Computed values

Compound  Symmetry  System  Theory  Remark  Result
hydroxylated anatase TiO2(001), with 4.7 terminal OH per nm²  -  F atom (bonded to 2 Ti of the surface) of reacted MoF6 (split into F5MoO (with O from the slab, on Ti) and F (on Ti)), coverage 0.78 per nm²  HSE06 ΔSCF on r2SCAN+rVV10 geometries  its lab check passed, but had no case like this; the real surface's full reconstruction is left out; other products may be lower  F 1s binding energy (referenced to the vacuum level of the adsorbate-free surface, calibrated to one measured line) 690.44 eV
clean ruthenium (0001) surface  -  reaction [C4H7O]* + Ru(EtCp)(dmpd) → dmpd* + [C4H7O]Ru(EtCp)* (Ru(EtCp)(dmpd) = (2,4-dimethylpentadienyl)(ethylcyclopentadienyl)ruthenium) at a full inhibitor layer of butanal (bound by butanal → C4H7O* + ½ H2; 3.8 per nm²), lateral cell area 1.57 nm², under 10 Pa of gas  transition-state theory on rev-vdW-DF2//r2SCAN+rVV10  not checked against measurements; from a constrained structure, not a true saddle; with estimated vibrations  lg(k/s⁻¹) for the reaction starting from the adsorbed state, 250 °C -36.4
thermal ALD of Rh on Rh(111) from Rh(CH2CHCH2)3, then N2O  -  doses: 10 Pa for 2 s then 100 Pa for 10 s, with 5 s purges  a mean-field microkinetic model on r2SCAN+rVV10//rev-vdW-DF2 (worse than guessing on published processes)  this model missed its lab check; the model has no sink for the precursor's carbon, so any that stays limits growth; the slab's lower magnetic state isn't used; no growth of Rh, with solid C favoured; that may be false, as this functional puts deposition too far uphill  net Rh atom uptake per ALD cycle at 100 °C 0.00 atoms/nm²
the gas-phase oxidative addition Ru(C2H5)Cp(CO) + SiH2Cl2 → RuH(SiHCl2)(C2H5)Cp(CO)  -  -  transition-state theory with Eckart tunneling on PBE0-D3(BJ)//ωB97X-D3(BJ)  the same calculation in ωB97M-V missed its lab check on rates; may be far slower at low pressure  log10(k$_{∞}$/cm³ molecule⁻¹ s⁻¹) at 100 °C -20.3; log10(k$_{∞}$/cm³ molecule⁻¹ s⁻¹) at 200 °C -19.2; log10(k$_{∞}$/cm³ molecule⁻¹ s⁻¹) at 300 °C -18.5; log10(k$_{∞}$/cm³ molecule⁻¹ s⁻¹) at 400 °C -17.9
Al$_{3}$Ti  I4/mmm, tetragonal  D0_22-ordered, no deviation from stoichiometry  RPBE + transition-state theory with r2SCAN vibrations  the same calculation in r2SCAN missed its lab check on diffusion in compounds; a lower path may exist  E$_{a}$ of the formula-unit net-transport diffusivity (not tracer) at 300 °C, ∥ c 4.77 eV; log10[D$_{f}$.u. (cm² s⁻¹)] for net mass transport, not tracer diffusion, at 100 °C, ∥ c -62.3; log10[D$_{f}$.u. (cm² s⁻¹)] for net mass transport, not tracer diffusion, at 300 °C, ∥ c -39.9; log10[D$_{f}$.u. (cm² s⁻¹)] for net mass transport, not tracer diffusion, at 400 °C, ∥ c -33.7
surface reaction NHN_ads → N$_{2}$_ads + H_ads on single-crystal Mo(110)  -  -  optB88-vdW//rev-vdW-DF2  not checked against measurements  ΔE of reaction with adsorbates at infinite separation -0.33 eV
diamond-cubic Ge  Fd-3m  interstitial As, in the lowest form on its migration path  PBEsol  a rival form or path lies close; the same calculation in r2SCAN missed its lab check  lowest principal value of the elastic dipole tensor for q = +1, E$_{F}$ = E$_{VBM}$ (positive = expansive) 9.4 eV; intermediate principal value of the elastic dipole tensor (positive = expansive) for charge state +1, Fermi level at the VBM 10.3 eV; largest principal value of the elastic dipole tensor in charge state +1 with the Fermi level at the VBM (positive for lattice expansion) 18.1 eV
the aqueous cleavage of the Hf-O bond of Hf(OH)3-OHf(OH)3 (a cluster model of HfO2) by HF  -  3 further explicit waters, etchant at 1 mol/L, a path on which the metal first binds the new group  PBE0-D3(BJ)/SMD//B3LYP-D4  this method missed its lab check; the metal has fewer neighbors than in many solids, so may react far more easily than its film; the metal may hold too few waters; ωB97M-V's barriers on metals are below measured ones; forms with a further bridge, which can be much lower, were left out  Gibbs free energy barrier at 25 °C (largest rise from the reactants or any preceding minimum) 49.6 kJ/mol; log10 of the reaction rate per bond in 1/s from the Eyring equation at 25 °C with 1 M etchant 4.1
CuAl2  I4/mcm  free-standing 0.99 nm thick (110) film, 9 atomic layers, both faces Al-terminated and cut 1.35 Å above the next Al layer, with 4.9 N atoms/nm² adsorbed in an ordered layer on the top face, 300 K, current along [001]  r²SCAN  not checked against measurements  G$_{ball}$/W 6.85 G₀/nm; Sharvin conductance per unit cross section G$_{Sh}$/A 0.537 ×10¹⁵ S/m²; Sharvin conductance per unit area relative to the bulk value 0.482; fraction of bulk conductivity at the same constant scattering time 0.248; ballistic conductance relative to the clean film along the same crystal direction 0.589
SiCl$_{2}$F/NiSi(010) (Ni/Si-terminated, axis convention b < a < c)  -  -  RPBE//rev-vdW-DF2  the same calculation in rev-vdW-DF2 missed its lab check  formation energy relative to HF(g), SiH$_{4}$(g), HCl(g) and H$_{2}$(g) -2.71 eV
gaseous ZrCl4  -  10 Pa mixed with 100 Pa of N$_{2}$  unimolecular rate theory on ωB97M-V//PBE0-D3(BJ)  this method missed its lab check on main-group rates  common logarithm of the upper bound to the total one-step unimolecular thermal decomposition rate in s⁻¹ at 100 °C -48.9; common logarithm of the upper bound to the total one-step unimolecular thermal decomposition rate in s⁻¹ at 200 °C -35.0; common logarithm of the upper bound to the total one-step unimolecular thermal decomposition rate in s⁻¹ at 300 °C -26.0; common logarithm of the upper bound to the total one-step unimolecular thermal decomposition rate in s⁻¹ at 400 °C -19.9
hcp Ru(0001) / ~5 Å melt-quenched TiN / hcp Ru(0001) junction  -  lowest-energy of 3 small samples, layers listed bottom to top, close-packed rows parallel  PBEsol + Landauer transport  the same calculation in r2SCAN missed its lab check on sharp joins of pure metals; a learned potential made the glass; the film has reacted with the leads  AR 2.09 fΩ m²; mean electron reflectance 77.9 %; ballistic Landauer conductance per unit area 0.3724 ×10¹⁵ S/m²
the reaction NH3* + I* → NH2* + HI* on Al-terminated Al3Ta(110)  -  -  rev-vdW-DF2  not checked against measurements  ΔE of reaction with adsorbates at infinite separation 1.10 eV
an intermediate of the gas-phase reaction Hf(N(CH3)2)3Cp + SiH(NH2)3 → HfH(N(CH3)2)2Cp + Si(NH2)3(N(CH3)2)  -  singlet, with both the old and the new bonds; second reactant: a molecular model of a hydride on nitride; surface modeled: silicon nitride  r2SCAN-D4//ωB97X-D3(BJ)  not checked against measurements  ΔH_298 with respect to the isolated reactants -18.1 kJ/mol
α-Ti  -  monocrystalline with (11$\bar{2}$0) top facet, current flow in the plane of that facet and normal to [0001], zero surface specularity  PBEsol + a Boltzmann size-effect model  the lattice has imaginary phonons at 295 K in one or more functionals  295 K resistivity of a 5 nm-thick film 61.9 μΩ-cm; 295 K resistivity of a 10 nm-thick film 54.9 μΩ-cm; 295 K resistivity of a 20 nm-thick film 51.7 μΩ-cm
interstitial carbon at the coincidence-lattice interface between Si-terminated NiSi$_{2}$(111) and Si-terminated 3C-SiC(111)  -  most stable site, solute coverage 1 atom per 1.13 nm², 9:13 coincidence cell, 13.9° rotation, SiC strained 2.9% and 2.9%  r²SCAN  an idealized interface, with no sites tried inside the SiC  shortest C-Si distance from the solute 1.81 Å; shortest C-Ni distance from the solute 2.04 Å; Hirshfeld magnetic moment of the C solute 0.00 Bohr magnetons; volume of the Voronoi polyhedron around the C solute 10.1 Å3